Simulation summary

At the CHGNet 0.3.0 (machine-learned potential) level, CrP (I41md) (on the lattice of VP) (remark: without LO-TO splitting) shows a highest zone-center phonon of 201 cm⁻¹.

According to DFT (r2SCAN), TaAu5 (#12) (P = 3 GPa) has a longest distance from Au to its first shell of neighbours of 3.133 Å and a change in volume of -1.844 %.